Task: estimate the PBEsol result for the titanium platinum oxide TiPt2O6 (P-31m).
Answer: compression modulus 230 GPa

Q: What does EAM (force field) give for the Ag-Pt-Pd compound AgPtPd2 (P4/mmm)?
A: The compression modulus is 183 GPa.

Task: estimate the PBEsol result for Cd4ZnSeTe4 (R3m).
Answer: compression modulus 44 GPa

Q: What does PBEsol give for Sc2Al2GeO8 (C2/m)?
A: The compression modulus is 155 GPa.

Q: What does PET-MAD-S 1.6 (machine-learned potential) give for the tantalum telluride Ta3Te4 (P63/m)?
A: The compression modulus is 63 GPa.

Task: estimate the PBEsol result for Hf4Sb3AsBi4 (I4mm).
Answer: compression modulus 88 GPa

Task: estimate the PET-OMat-S (machine-learned potential) result for the Cr-Pt compound Cr2Pt (Fd-3m).
Answer: compression modulus 220 GPa

Q: What does PET-OMat-S (machine-learned potential) give for the indium aluminum phosphide InAl4P5 (R3m)?
A: The compression modulus is 77 GPa.